r2SCAN+D4 predicts that SeIBr (space group #33) has a shear modulus μ of 4 GPa and a Young's modulus of 12 GPa.
r²SCAN predicts that SrF2 (space group #129) has a shear modulus μ of 29 GPa and a Young's modulus of 76 GPa. As measured, SrF2 (Fm-3m) has a shear modulus of 34.5 GPa and a Young's modulus of 89 GPa.
r2SCAN+U predicts that LiCuMgCrO4 (space group #10) has a shear modulus μ of 93 GPa and a Young's modulus of 233 GPa.
r²SCAN predicts that Ti3SbN3 (space group P4/mmm) (no spin) has a shear modulus μ of 97.6 GPa and a Young's modulus of 244 GPa.
r2SCAN+rVV10 gives Cs8HgTl4In6 (space group #148) (spin-unpolarized) a shear modulus μ of 7 GPa and a Young's modulus of 17.5 GPa.
r²SCAN gives BeAl2SiN4 (space group #82) a shear modulus μ of 152 GPa and a Young's modulus of 372 GPa.
r2SCAN+rVV10 gives GeSbSe (space group #164) a shear modulus μ of 16 GPa and a Young's modulus of 39 GPa.
r2SCAN+U gives Zn3NiO4 (space group #8) a shear modulus μ of 38 GPa and a Young's modulus of 104 GPa.